Computed values

Q: What does DFT (r2SCAN) give for orthorhombic MnScB4 (Cmmm, no. 65)?
A: The ΔE_f is -0.70 eV per atom.

Q: What does DFT (r2SCAN) give for tetragonal MoVH4 (P4/mmm, no. 123)?
A: The ΔE_f is -0.12 eV per atom.